DFT results

near-interfacial V_O defect with one N atom added, a-La₂O₃ on a-SiO₂, 1.8 angstroms inside the La₂O₃ (amorphous) from interface 1 by TASK (remark: one site in one model; the passivant doesn't stay bonded at the defect; the defect moves or rebonds away from this site; includes a wider rearrangement of the stack; an unsure charge correction; its depth differs with its charge; the same calculation in HSE06 missed its lab check) => (+5/+4) charge transition level above the VBM of amorphous La₂O₃ 1.52 eV